DFT results

1. hexagonal GaN in P63mc, #186, struck N lattice atom, wurtzite phase, primary knock-on atom with 4 Ga nearest neighbors, 192-atom simulation cell, T = 0 K, initial velocity along [-1 0.57 0.43 0.55], 33° from the vector to a nearest neighbor, aimed 1.1 Å wide of the Ga atom 1.6 Å ahead, one 17.2 eV recoil event: r²SCAN molecular dynamics elapsed time t at peak PE 97.4 fs, distance of the primary knock-on atom (PKA) from its initial position when the potential energy is highest 4.21 Å, minimum Ga–Ga pair separation r_min attained in the simulation box 2.56 Å, shortest Ga-N interatomic distance in the supercell during the trajectory 1.38 Å, minimum N–N pair separation r_min attained in the simulation box 1.33 Å
2. Co on Pt's site in free-standing monolayer 1T-PtS2: r²SCAN+rVV10+SOC (remark: depends on the cell's size; its spin or shape changed in this method; such values missed their lab check) E(+1/0) - E_VBM -0.62 eV, E_CBM - E(+1/0) 2.63 eV, (+1/0) transition level referenced to vacuum -7.22 eV
3. monoclinic ZrO2(-111) hydroxylated to 4.5 bridged OH groups/nm², surface O atom (bonded to H and Zr, and to C of the adsorbate; 0.8 Å above the adsorbate-free surface's top heavy atom) beside intact adsorbed butanal, areal coverage of 0.75 per square nanometer: r²SCAN on r²SCAN+rVV10 geometries (remark: a bond of the surface opens) O Bader charge (ground state) -1.23 e, net Bader charge of the core-ionized oxygen atom, core-hole charge included -0.95 e
4. amorphous HfO2 on single-layer MoS2, Mo atom (bonded to 5 S at 2.37 to 2.40 Å; 2.3 Å from the defect's centre; 3.0 Å into the monolayer MoS2 from the other interface) at an S vacancy (charge -2; spin moment 2 μB; 1.5 Å into the monolayer MoS2 from the interface) in a stack: PBEsol ΔSCF on HSE06+D3(BJ) geometries (remark: atoms' shifts narrowly missed their lab check; one small model of the interface) initial-state part of the Mo 3d shift (relative to the mean line inside the monolayer MoS2 without the defect) -1.26 eV, final-state (screening) part of the Mo 3d shift (relative to the mean line inside the monolayer MoS2 without the defect) -0.04 eV
5. one Ar atom on free-standing graphene with a divacancy rebuilt as three pentagons and three heptagons: r²SCAN+rVV10 (remark: r2SCAN+rVV10 missed its lab check on the few such cases measured; bonds of the sheet break open; the path crosses beside the opening) energy at the translocation transition state relative to the isolated gas species and membrane 20.71 eV, ΔE‡ for passage through the sheet from the physisorption well 20.81 eV
6. hydroxyl-covered (0001) face of alpha-Al2O3 bearing 15.3 bridged OH groups per square nanometre, surface O atom (bonded to 2 Al, and to Zn of the adsorbate; level with the adsorbate-free surface's top heavy atom; one of 2 alike) beside the adsorbed product of the step O-H* + O-ZnEt* → (O)2Zn* + C2H6 (earlier: ZnEt2 binds at O-H and loses Et as C2H6), areal coverage of 0.73 per square nanometer: r²SCAN+rVV10 (remark: the product may have lower forms) shortest O-Al bond distance 1.76 Å, largest bond length d(O–Al) 1.87 Å, interatomic distance of the O-Zn bond (substrate to adsorbate) 1.79 Å
7. bilayer of GaSe-type GaInS2 (S-Ga-In-S from the bottom) on ZrS2 in AbC BaaB stacking, stacking sequence read from the bottom up, capital letters denote anions, lattice-matched by strain: rev-vdW-DF2 (remark: not checked against measurements) E_VBM − E_vac (top side) -6.704 eV, CBM energy referenced to the top-surface vacuum level -5.856 eV
8. the reaction SiH2Cl2* → SiH2Cl* + Cl* on Si-terminated PtSi(011) (axes b < a < c) precovered with 3.8 CH2CHCH2 per nm², 1.58 nm² cell: harmonic transition-state theory on r²SCAN+rVV10//rev-vdW-DF2 (remark: the same calculation in rev-vdW-DF2 missed its lab check on clean surfaces' barriers; the barrier may be too high, as the path starts above the reactants' lowest state; the layer rearranges into a higher form than its reference, and a lower one may exist) log10(k_f/s⁻¹) at 200 °C -1.8, log10(k_f/s⁻¹) at 300 °C 0.5, log10(k_f/s⁻¹) at 400 °C 2.2, lg(k_rev/s⁻¹) at 300 °C, site-normalised, unit coverages -4.3, log10(s_r) at 300 °C, with s_r the reactive sticking coefficient without blocking by the layer -11.6
9. m-HfO2, scandium–niobium defect pair (Sc_Hf–Nb_Hf), charge -1, spin 1/2, about C1 symmetry, nucleus: Hf with 7 O at 2.05 to 2.26 Å, 3.29 Å from the atom with the most spin: HSE06 hybrid DFT (remark: hardly checked against measurements for such a metal; the isotropic part lacks core polarization) ¹⁷⁷Hf isotropic hyperfine parameter a_iso 7.99 MHz, dipolar ¹⁷⁷Hf hyperfine coupling constant T (A∥ = a_iso + 2T) 0.30 MHz
10. gas-phase addition of GeH4 to MoO2Cl2 to form Mo(GeH3O)(OH)Cl2: ωB97X-D3(BJ) activation entropy ΔS‡ at 298 K and 1 bar for the singlet pathway from isolated reactants -145.0 J/(mol K), ZPE(TS) − ΣZPE(isolated reactants) for the singlet path 0.0 kJ/mol
11. Ru2Al3 in I4/mmm, Mo migration by the vacancy mechanism, on Al's site, paired with a vacancy of Al: optB86b-vdW on r²SCAN geometries (remark: the same calculation in r2SCAN missed its lab check) Q at fixed vacancy concentration 0.78 eV
12. the product complex of the gas-phase ligand exchange Ta(CH3O)2(CH3)3 + Al(CH3)3 → Ta(CH3O)(CH3)4 + Al(CH3O)(CH3)2, singlet: PBE0-D3(BJ)//ωB97X-D3(BJ) (remark: not checked against measurements) ΔH_298 with respect to the isolated reactants -92.2 kJ/mol
13. amorphous indium zinc oxide with an atomic In:Zn ratio of 1:5, O atom (bonded to 1 In and 3 Zn at 1.99 to 2.12 Å), non-defective cell, melt-quench realization 3: HSE06 on r²SCAN geometries (remark: such values missed their lab check; a learned potential made the glass) ¹⁷O quadrupole coupling constant (C_Q) 2.42 MHz
14. polar orthorhombic (Pca21) ZrO2 with Ba on 6.25% of the cation sites and W on 6.25% of the cation sites, σ = 0, one Zr28Ba2W2O64 SQS supercell, coherent polarization reversal with polar/spacer layer exchange: DFT-LDA (remark: not checked against measurements) barrier height for polarization switching 17.6 meV per formula unit, energy of the switched state relative to the initial state, with the dopant sites unchanged -8.0 meV per formula unit, ferroelectric polarization P_s along c, half of the total reversal 2P_s 54.2 μC/cm²
15. bare Co(0001), ordered monolayer of the carboxylic acid C8H8O2 (R-COOH → RCOO* + ½ H2, R = benzyl), 3.81 molecules per nm², 2 per cell: r²SCAN+rVV10 on rev-vdW-DF2 geometries (remark: not checked against measurements; uncertain by about 0.2 μB) Δμ_spin of the ferromagnetic slab (coated − uncoated) 0.4 μB per molecule
16. amorphous In-Ga oxide (In:Ga = 1:5), In atom (bonded to 6 O; 3.80 Å from the defect) at an O vacancy (charge 0; the missing O was bonded to 3 Ga; nearest metals Ga at 1.5 Å, Ga at 2.0 Å, Ga at 2.1 Å, In at 3.5 Å and Ga at 3.7 Å): r2SCAN meta-GGA (remark: such values missed their lab check, which had only other elements; a learned potential made the glass) quadrupole coupling constant C_Q of ¹¹⁵In 253 MHz, EFG asymmetry parameter η 0.88
17. cubic GaAs in F-43m, #216, Sn_Ga at the Ga core of the Lomer edge dislocation, Burgers vector 1/2⟨110⟩, line along ⟨110⟩, glide plane (001), core structure: 5/7 ring, one defect per 16.0 Å of line: HSE06 on r²SCAN geometries (remark: the same calculation in r2SCAN missed its lab check in Si; includes the potential of a charged line, which depends on the cell; the crystal between the cell's cores is strongly sheared) defect–dislocation interaction energy at defect charge q = +1, with attraction counted as positive 0.84 eV
18. polar o-Hf0.25Zr0.75O2 with 6.25% of the cations replaced by Ti, zero stress, single Zr23Hf7Ti2O64 SQS, single domain, axis 1 ∥ long axis, axis 3 ∥ P (fluorite reference): r2SCAN meta-GGA (remark: not checked against measurements) stiffness tensor element c11 284 GPa, stiffness tensor element c22 372 GPa, stiffness tensor element c33 370 GPa, stiffness tensor element c23 111 GPa, stiffness tensor element c13 67 GPa, stiffness tensor element c12 98 GPa
19. wurtzite-phase Zn0.67Mg0.33O (0001) layer between two grounded B-terminated ZrB2 (0001) contacts, 8 cation planes thick, ordered alloy with zigzag chains of the rarer cation, AlB2-type ZrB2 strained to fit the film, abrupt single-domain model, at the interface that the polarization points toward: r²SCAN+rVV10 (remark: not checked against measurements) areal density of Zn(film)–B(electrode) contacts 7.3 per nm², closest Zn(film)···B(electrode) contact 2.20 Å, avg. contact length, film Zn to electrode B 2.20 Å, areal density of Mg(film)–B(electrode) contacts 3.7 per nm², closest Mg(film)···B(electrode) contact 2.39 Å, avg. contact length, film Mg to electrode B 2.39 Å
20. cubic PtAl2 in Fm-3m, #225, CaF2-type, under pure shear stress on (110) along [1-10]: r2SCAN meta-GGA (remark: past the first instability in r2SCAN) min. phonon freq. (14% shear strain, small-supercell q-points, excl. Γ acoustic modes, imaginary if < 0) 1.10 THz, min. phonon freq. (17.5% shear strain, small-supercell q-points, excl. Γ acoustic modes, imaginary if < 0) -0.61 THz, min. phonon freq. (28% shear strain, small-supercell q-points, excl. Γ acoustic modes, imaginary if < 0) -2.02 THz, min. phonon freq. (42% shear strain, small-supercell q-points, excl. Γ acoustic modes, imaginary if < 0) -3.31 THz
21. the gas-phase oxidative addition Cu(acac) + CH3CH2I → Cu(C2H5)(acac)I, acac: acetylacetonate: transition-state theory with Eckart tunneling on PW6B95-D3(BJ)//ωB97X-D3(BJ) (remark: the same calculation in ωB97M-V missed its lab check on rates; overstated, as the saddle lies below the reactants; may be far slower at low pressure; backside and radical paths weren't searched) log₁₀ of the rate coefficient in cm³ molecule⁻¹ s⁻¹ at 100 °C in the high-pressure limit -10.2, log₁₀ of the rate coefficient in cm³ molecule⁻¹ s⁻¹ at 200 °C in the high-pressure limit -11.1, log₁₀ of the rate coefficient in cm³ molecule⁻¹ s⁻¹ at 300 °C in the high-pressure limit -11.7, log₁₀ of the rate coefficient in cm³ molecule⁻¹ s⁻¹ at 400 °C in the high-pressure limit -12.1
22. Cl adatom on Ni(100): RPBE nearest-neighbour distance to Ni at the saddle point for the most facile hop 2.25 Å, adatom height at the transition state of the easiest hop, relative to the clean surface's outermost atom 1.94 Å, q_Bader(TS), lowest-barrier hop -0.51 e, Hirshfeld spin moment (absolute value) of the diffusing adatom at the top of the lowest hopping barrier 0.06 μB
23. heavily doped InGaZnO4 (R3m) in which 1.4×10²¹ rhenium atoms per cm³ replace 11.1% of the indium atoms, layered crystal, Ga and Zn never sharing a layer, neutral dopant supercell, cell not relaxed after doping (undoped r2SCAN lattice), m site: r2SCAN meta-GGA (remark: not checked against measurements) total magnetization per dopant atom 2.98 μB
24. V_C near the interface of SiO2 on polar 4H-SiC surfaces (interface model 3), in 4H-SiC, 1.2 Å from Si-face SiO2/4H-SiC(0001) interface 1, site coordinated by 4 Si: HSE06 hybrid DFT (remark: one site in one model; not converged with the cell's size; this method missed its lab check; includes rebonding) vertical charge transition level (charge -1 to -2) above the valence-band maximum of 4H-SiC 3.61 eV, lattice relaxation energy following the vertical -1 → -2 transition 0.74 eV, vertical charge transition level (charge -2 to -1) above the valence-band maximum of 4H-SiC 2.04 eV, lattice relaxation energy following the vertical -2 → -1 transition 0.84 eV, mass-weighted displacement ΔQ between charge states -1 and -2 3.4 amu^½ Å